[PBE] Ge2 Si2 Ti3 V1 in Pmmm, +1.6% biaxial strain in the (001) plane: volume = 15.3 Å³ per atom
[PBEsol] Ga1 O6 Pb2 Sb1 in P4/mmm, +1.5% uniaxial strain along [110]: mean transverse strain = -0.394 %
[r²SCAN] S2 W1, nanosheet, +0.5% uniaxial strain along a shortest lattice vector: energy relative to the unstrained cell = 0.296 meV/atom, uniaxial stress, positive in tension = 0.725 N/m
[SevenNet-l3i5 (machine-learned potential)] In2O3 in Pbcn: energy relative to the R-3c structure = 20.54 meV/atom
[rVV10] ordered Zr0.75Ti0.25S1.25Se0.75 in P3m1: calculated band gap = 0.26 eV
[rigid-ion Morse (force field)] ordered Ca0.5Sr0.5SnO3 in P4/mmm, at 8 GPa: volume = 12.6 Å³ per atom
[r²SCAN] HfWO5 in Pmn21 (remark: doubtful): hole mass (harmonic mean over directions) = 2.913 m_e
[MACE-MPA-0 (machine-learned potential)] Mo1 Si1 Sn1 in P3_212, -3% biaxial strain in the (0001) plane (remark: without LO-TO splitting): top optical phonon = 290 cm⁻¹
[PBE+D3(BJ)] Hf2CSe2 in I4/mmm: volume = 21.4 Å³ per atom
[PBEsol] Cd1 Mg1 O6 Zn4 in P2/m: lowest optical phonon at the zone centre (negative if imaginary) = 100.8 cm⁻¹
[PBEsol] beta-Sn, +1% biaxial strain in the (001) plane: lattice constant a = 5.887 Å, lattice constant c = 3.142 Å, density = 7.242 g/cm³, mean distance to the nearest neighbour = 3.047 Å, shortest distance from Sn to its first shell of neighbours = 3.047 Å, longest distance from Sn to its first shell of neighbours = 3.142 Å [measured: unstrained Sn (white tin, I41/amd): density 7.3 g/cm³ (293 K); unstrained Sn (β-Sn, I41/amd): a = 5.83, c = 3.182 Å (polycrystal, matrix phase in melt-spun Sn-3.5Ag alloy, X-ray diffraction)]
[PET-MAD-S 1.6 (machine-learned potential)] As5 Ga1 In6 N2 in R3m: elastic constant C44 = 25.42 GPa, Poisson's ratio (Hill average) = 0.313, Vickers hardness (empirical estimate) = 4.451 GPa, longitudinal speed of sound in a polycrystal = 4.307 km/s, transverse speed of sound in a polycrystal = 2.247 km/s, elastic Debye temperature = 261.0 K
[PBE+D3(BJ)] Bi1 Ta1 Te4 in Pmn2_1, +1.6% biaxial strain in the (001) plane: lattice constant a = 3.916 Å, lattice constant b = 7.585 Å, lattice constant c = 12.50 Å, density = 8.052 g/cm³, mean distance to the nearest neighbour = 2.824 Å, shortest distance from Te to its first shell of neighbours = 2.689 Å
[PBE0@PBE] H1 Li1 O6 Ta2 in R3: calculated smallest direct gap = 6.170 eV
[r²SCAN] Al1 As1 Ga1 N1 in Pmm2, +1.5% uniaxial strain along [100]: calculated band gap = 0.00 eV
[MACE-MPA-0 (machine-learned potential)] Al4 Cu3 Ti7 in P4mm, -3% biaxial strain in the (001) plane: volume = 15.1 Å³ per atom
[PBEsol] C5 V1 Zr4 in R-3m, +1.5% biaxial strain in the (0001) plane: strain normal to the (0001) plane = -0.922 %
[PBEsol] B1 In4 P3 Sb2 in Cm: lowest optical phonon at the zone centre (negative if imaginary) = -117.1 cm⁻¹
[r²SCAN] Si5 Sn1 in P3m1, +3.6% shear strain between [0001] and [11-20] (remark: without LO-TO splitting): top optical phonon = 493 cm⁻¹
[MACE-MPA-0 (machine-learned potential)] Ag2 Mg1 S4 Si1 in Aem2: shear modulus (Hill average) = 14.57 GPa, Young's modulus (Hill average) = 40.11 GPa, highest zone-centre vibration of the computed cell = 506.3 cm⁻¹, energy relative to the I-4 order = 10.57 meV/atom
[PBEsol] Al2 Bi1 O6 Ru1 in R3: volume = 10.4 Å³ per atom
[PBEsol] Hf1 N1 Ti1 in Cmmm, +1.2% uniaxial strain along [010]: volume = 13.6 Å³ per atom
[PBE+D3(BJ)] ordered Ga0.5Al0.5N in P3m1, +1.5% biaxial strain in the (0001) plane: calculated smallest direct gap = 2.727 eV
[PBEsol] Ag1 Cd1 Mg2 in Fm-3m, at 2 GPa (remark: without LO-TO splitting): top optical phonon = 238 cm⁻¹
[PBE] VMoB4 in Pmmm, on the lattice of NbMoB4: density of states within about 0.2 eV of the Fermi level = 0.537 states/eV per atom
[rSCAN] ordered Sn0.5Ge0.5S1.5Se0.5 in P1, +1.5% biaxial strain in the (001) plane: mean electron mass = 0.39 electron masses
[PBE] C3 Pb1 Sn2 in P3m1: energy of formation = 1.08 eV per atom
[PBE+U] Ba1 Eu2 Ge16 Rh4 in I4/mmm: energy of formation = -0.39 eV per atom
[PBEsol] WVN2 in P3m1: volume = 9.3 Å³ per atom
[PBEsol] Sc3Ga2N5 in I4/mmm: energy of formation = -1.31 eV per atom
[LDA] ordered GaTe0.5Se0.5 in P6_3mc (remark: doubtful): mean electron mass = 0.08 electron masses
[r²SCAN] Ge2 Ni3 Zn3 in Pmm2: density of states within about 0.2 eV of the Fermi level = 0.373 states/eV per atom